Calculated properties

[HSE06 hybrid DFT] rhombohedral antimony telluride (space group R3̄m), interstitial Mn atom (remark: this charge state isn't settled): minimum Mn–Te interatomic distance in charge state +2 = 2.88 Å